La$_{4}$SbBi$_{3}$ (Pm$\bar{3}$m) | AM05 (remark: doubtful) | G$_{Hill}$: 18.54 GPa | polycrystalline Young's modulus (Hill): 49.72 GPa | elastic stiffness c11: 116.3 GPa | elastic stiffness c12: 19.95 GPa | elastic stiffness c44: 8.52 GPa | VRH Poisson's ratio: 0.341